When Al1 Au1 Te2 (space group R3̄m, rhombohedral) is calculated with HSE03+SOC, the computed min. direct gap is 1.291 eV. When Ba2 O3 Zn1 (space group Immm, orthorhombic) is calculated with EV93, the computed min. direct gap is 2.618 eV. We ran rev-vdW-DF2 on S7 Se1 Sn4 (space group Cm, monoclinic) and found that its computed min. direct gap is 0.995 eV. We ran r²SCAN on Mg4S2SeTe (space group Cm) and found that its computed min. direct gap is 1.668 eV. We ran AM05 on Ba2 Cl6 Sr1 (space group P6̄2m, hexagonal) (+4.5% [11̄00]/[0001] shear strain) and found that its computed min. direct gap is 4.315 eV. We ran mTASK on Cl3 Mo1 (space group R3̄c, rhombohedral) and found that its computed min. direct gap is 2.250 eV. When Pb1 S4 Zn3 (space group P4̄3m, cubic) is calculated with DD-r²SCANH, the computed min. direct gap is 2.892 eV. When Cs2ZnGeTe4 (space group I-42m) is calculated with GW (G0W0 from PBE), the computed min. direct gap is 2.258 eV. When alpha-GeTe (+1.5% [0001]/[11̄00] shear strain) is calculated with LDA, the computed min. direct gap is 0.713 eV. We ran PBE0 on Bi2 Ca4 O1 (space group I4/mmm, tetragonal) (+4.5% [001]/[110] shear strain) and found that its computed min. direct gap is 2.433 eV. We ran PBEsol on Al1 In1 N2 (space group R3̄m, rhombohedral) (under biaxial strain of +1.2% in the (0001) plane) and found that its computed min. direct gap is 2.098 eV. In experiments on Al0.5In0.5N (alloy, wurtzite, P63mc), the optical gap is 2.56 eV (film, sputtered on sapphire, degenerate n-type 10^20-10^21 cm-3, Burstein-Moss shifted). We ran PBEsol on scheelite-type SrMoO₄ (under biaxial strain of +1.5% in the (100) plane) and found that its computed min. direct gap is 3.699 eV.